DFT results

With PW91, we obtain for a neutral Ti vacancy (next to 2 C and 4 N) in Ti2CN in P4/mmm (32-atom cell) a density of electronic states g(E) within roughly 0.4 eV on either side of the Fermi level of 0.245 states/eV per atom.
With WC, we obtain for PdNi3(1 1 0) surface in #47 (4.1 Å thick film) a net magnetization of 0.63 μB per atom.
With r²SCAN+rVV10, we obtain for Sc incorporated on the Sb sublattice in Bi4Sb2Te9 in #2 (1 out of 4) a substitution energy E_sub of -3.19 eV.
Calculations on a two-dimensional crystal of InSe in #160 (N = 2 layers) with HSE06@PBE yield an IP of 6.00 eV.
With DFT-PBE, we obtain for a neutral Co-site vacancy in CoC2N2S2 in #12 (28-site supercell) a total spin moment m_s of the cell of 1.002 μB and a largest on-site spin moment of 0.446 μB.
With DFT (LDA), we obtain for a two-dimensional crystal of Bi2Te3 in #166 (1 layer thick) an effective mass of electrons of 0.09 m0.
Calculations on NaFeO2(11-20) surface in #166 (8.6 Å thick film) with DFT-r2SCAN yield a density of electronic states g(E) within roughly 0.2 eV on either side of the Fermi level of 0.410 states/eV per atom, a degree of spin polarisation around E_F of 92.89 % and a largest on-site spin moment of 3.605 μB.
Calculations on the (010) surface of MgPbS2 in Pmmn (17.1 Å film) with DFT (LDA) yield an E_vac − E_CBM of 3.49 eV.